arsenopyrite-type rhodium diphosphide in P21/c / r2SCAN+rVV10 / G 120 GPa / elastic modulus 297 GPa
MnCo4Ga2Al in P4/mmm / r2SCAN / G 101 GPa / elastic modulus 255 GPa